First-principles data

Zr2GeN4 (No. 10) | DFT (r2SCAN) | total magnetic moment per atom: 0.00 Bohr magnetons per atom
Co2Ni3In (No. 156) | DFT (r2SCAN) (remark: the magnetic order is undecided) | total magnetic moment per atom: 0.00 Bohr magnetons per atom
SrCuSb2O5 (No. 162) | DFT (r2SCAN) | total magnetic moment per atom: 0.00 Bohr magnetons per atom
BaSbAs2 (No. 12) | r2SCAN+rVV10 | total magnetic moment per atom: 0.00 Bohr magnetons per atom
K3TlTi2Nb2Te8 (No. 164) | DFT (r2SCAN) (remark: the magnetic order is undecided) | total magnetic moment per atom: 0.13 Bohr magnetons per atom
ZnGa2SnN4 (No. 31) | DFT (r2SCAN) | total magnetic moment per atom: 0.00 Bohr magnetons per atom
FeTa3N6 (No. 2) | DFT (r2SCAN) | total magnetic moment per atom: 0.00 Bohr magnetons per atom
Na2RuO4 (No. 70) | DFT (r2SCAN) | total magnetic moment per atom: 0.00 Bohr magnetons per atom
L10 MnGa (P4/mmm) | DFT (r2SCAN) | total magnetic moment per atom: 0.00 Bohr magnetons per atom
ZrRu2O5 (P21/c) | DFT (r2SCAN) | total magnetic moment per atom: 0.00 Bohr magnetons per atom
BaGa2GeTe5 (No. 5) | DFT (r2SCAN) | total magnetic moment per atom: 0.00 Bohr magnetons per atom
Mg3ScN3 (P1) | DFT (r2SCAN) | total magnetic moment per atom: 0.00 Bohr magnetons per atom
ScTh3P2O3N (No. 156) | DFT (r2SCAN) | total magnetic moment per atom: 0.00 Bohr magnetons per atom
NiTa2NbN4 (No. 58) | DFT (r2SCAN) (remark: the magnetic order is undecided) | total magnetic moment per atom: 0.00 Bohr magnetons per atom
BaMn2Cr2F12 (No. 160) | DFT (r2SCAN) (remark: the magnetic order is undecided) | total magnetic moment per atom: 0.94 Bohr magnetons per atom
Ba2Sr6Ti5Re3O24 (P4/mmm) | r2SCAN+U | total magnetic moment per atom: 0.00 Bohr magnetons per atom
InTaF8 (No. 5) | r2SCAN+rVV10 | total magnetic moment per atom: 0.00 Bohr magnetons per atom
FeAl2Ge (No. 10) | DFT (r2SCAN) | total magnetic moment per atom: 0.00 Bohr magnetons per atom
ZrAu2AsP (No. 25) | r2SCAN+rVV10 | total magnetic moment per atom: 0.00 Bohr magnetons per atom
NbCrP3 (No. 11) | r2SCAN+rVV10 | total magnetic moment per atom: 0.01 Bohr magnetons per atom
CaSi2P2O2 (No. 43) | DFT (r2SCAN) | total magnetic moment per atom: 0.00 Bohr magnetons per atom
La2ZnNiS5 (No. 139) | r2SCAN+rVV10 | total magnetic moment per atom: 0.00 Bohr magnetons per atom
ZnAl2SnO6 (No. 164) | r2SCAN+rVV10 | total magnetic moment per atom: 0.00 Bohr magnetons per atom
cubic antiperovskite manganese copper nitride | DFT (r2SCAN) (remark: the magnetic order is undecided) | total magnetic moment per atom: 2.14 Bohr magnetons per atom
Pb2F3 (No. 29) | r2SCAN+rVV10 | total magnetic moment per atom: 0.00 Bohr magnetons per atom
Nd2PdPb (No. 11) | DFT (r2SCAN) (remark: 4f moments left out; the magnetic order is undecided) | total magnetic moment per atom: 0.10 Bohr magnetons per atom
MnP-type MoAs (Pnma) | r2SCAN+rVV10 | total magnetic moment per atom: 0.00 Bohr magnetons per atom
Au2(O2)F6 (No. 72) | r2SCAN+rVV10 | total magnetic moment per atom: 0.00 Bohr magnetons per atom
BiWO4 (No. 12) | r2SCAN+U | total magnetic moment per atom: 0.00 Bohr magnetons per atom
CsLiMgH4 (No. 4) | DFT (r2SCAN) | total magnetic moment per atom: 0.00 Bohr magnetons per atom
MgRu2Te5 (No. 36) | r2SCAN+rVV10 | total magnetic moment per atom: 0.00 Bohr magnetons per atom
Sr2O2(O2) (No. 12) | DFT (r2SCAN) | total magnetic moment per atom: 0.00 Bohr magnetons per atom